Computed values

A surface O atom (bonded to 4 La; 1.1 Å below the adsorbate-free surface's top heavy atom) beside reacted SiH2I2 (split into H2ISi (on La and O) and I (on La)) on bare hexagonal La2O3(0001) (coverage 0.83 per nm²) was studied in r²SCAN ΔSCF on r²SCAN+rVV10 geometries (remark: its lab check passed, but had no case like this; the substrate's O line converged slowly; other products may be lower), where its initial-state part of the O 1s shift (relative to the substrate's own line) equals -0.40 eV.
Within r²SCAN ΔSCF on r²SCAN+rVV10 geometries, an O atom (in C4H10AlO3; bonded to 2 O) of the adsorbed product of the step O-AlEt2* + O3 → O-AlEt(CH2CH2-OOOH)* (earlier: AlEt3 monomer binds at O-H and loses Et as C2H6) on α-cristobalite SiO2(101) with 4.9 single silanols per nm² (coverage 0.61 per nm²) (remark: its lab check passed, but had no case like this; the product may have lower forms) is found to have an initial-state part of the O 1s shift (relative to the substrate's own line) of 2.58 eV.
A F atom occupying an O lattice site complexed with a Ge vacancy (FO–VGe) in alpha-quartz germanium dioxide (charge -1, atom: O with 1 O at 1.48 Å and 1 Ge at 1.82 Å, part of the defect) was studied in r²SCAN ΔSCF (remark: such values missed their lab check), where its initial-state part of the O 1s shift (relative to the perfect crystal) equals 0.81 eV.